Calculated properties

We ran r2SCAN on an O atom (bonded to 1 Ga and 3 Zn; to 1 Ga and 2 Zn without the defect; 2.58 Å from the defect) at an O vacancy holding two H (charge 0; as two H on metals; the missing O was bonded to 2 In and 2 Zn; nearest metals In at 1.9 Å, In at 2.2 Å, Zn at 2.3 Å, Zn at 2.3 Å and Ga at 3.4 Å) in low-density a-InGaZnO₄ model with ρ = 5.24 g·cm⁻³ (remark: not checked against measurements; a learned potential made the glass; with the core hole its sign may differ) and found that its initial-state O 1s binding-energy shift (relative to its element's mean in the defect-free film) is 0.31 eV and its initial-state O 1s binding-energy shift (relative to the same atom without the defect) is 0.34 eV. We ran r2SCAN on r2SCAN+rVV10 geometries on a C atom (in C4H10O3P; bonded to 3 H and C) of reacted BuPO3H2 (split into C4H10O3P (on Si) and H (on O)) on dried amorphous SiO2, with strained, exposed Si and 1.4 free OH per nm² (coverage 0.69 per nm²) (remark: one small patch, and a learned potential made the glass; the surface is metastable, as it has a lower form; other products may be lower) and found that its Bader charge of C (ground state) is 0.05 e, its Bader charge of C (with the core hole, counting its charge) is -1.10 e and its adsorbate's gain of Bader electrons with the core hole (which overstates the charge transfer) is 0.04.